compound	symmetry	case	method	remark	relative energy taking the R3 atomic ordering with 25% unlike-species pairs as zero [meV/atom]
ScInGa2O6	No. 146	R3 ordering, 100% unlike pairs	PET-OMat-S+D3(BJ) (machine-learned potential)	-	2.197
ordered In0.5Ga0.5AlO3	No. 146	R3 ordering, 62% unlike pairs	MS2	doubtful: it includes the strain energy of another functional's geometry	8.284